First-principles data

formula, symmetry, functional, ratio of absorption cross-section to particle volume for a small sphere suspended in water at wavelengths of 400 to 700 nm [μm²/μm³], ratio of absorption cross-section to particle volume for a small sphere suspended in water at wavelengths of 700 to 1350 nm [μm²/μm³]
SrLa3Ni8, No. 160, DFT (r2SCAN), 12, 4.2
MgAgZn, No. 71, DFT (r2SCAN), 11, 2.1
BaAu3In, Cmcm, DFT (r2SCAN), 28, 4.9
La3ScP5, No. 193, DFT (r2SCAN), 12, 8.0
Ca2IrCu, No. 38, DFT (r2SCAN), 19, 6.8
SrPd3Be2, No. 191, DFT (r2SCAN), 21, 4.0
Sc4Pd3Ag, No. 123, DFT (r2SCAN), 31, 6.6
Na2Au3Si2, No. 12, DFT (r2SCAN), 18, 6.6
LuPd2Si2, I4/mmm, DFT (r2SCAN), 26, 5.5
Y3Ni6Sn5, No. 71, DFT (r2SCAN), 17, 6.6
Y2Zn2Te, P-6m2, DFT (r2SCAN), 16, 12
Hf5ZnIn4, P4/mmm, DFT (r2SCAN), 14, 7.0
RuGa6, No. 63, DFT (r2SCAN), 7.7, 2.8
ErIr3B2, No. 191, DFT (r2SCAN), 15, 4.8
Sr2Ir2AlSi, No. 99, DFT (r2SCAN), 23, 6.1
LaAuIn5, P4/mmm, DFT (r2SCAN), 14, 3.7
TaMoIr6, P-6m2, DFT (r2SCAN), 6.2, 3.4
BaPd3As, No. 129, DFT (r2SCAN), 18, 6.3
TiPd2, No. 139, DFT (r2SCAN), 8.0, 5.3
Au2AgIn, No. 225, DFT (r2SCAN), 16, 2.8
Sr2Pd4CuSi3, No. 115, DFT (r2SCAN), 31, 5.6
ScPSe, No. 129, DFT (r2SCAN), 14, 6.3
SrAu3Al4, P4/mmm, DFT (r2SCAN), 26, 3.3
SrAu2GaGe, No. 129, DFT (r2SCAN), 23, 6.6
Sr2Ru2GeN, No. 71, DFT (r2SCAN), 19, 6.9
BaCuSn3, No. 107, DFT (r2SCAN), 13, 4.1
YGaAl, No. 12, DFT (r2SCAN), 12, 5.7
Fe5Si, No. 123, DFT (r2SCAN), 15, 4.8
Sc2MgAg2, No. 127, DFT (r2SCAN), 28, 5.9
Y3Zn9Ge2, No. 71, DFT (r2SCAN), 13, 4.6
SrLaTe2, No. 166, r2SCAN+rVV10, 6.3, 23
AuGeSe, No. 29, DFT (r2SCAN), 14, 5.0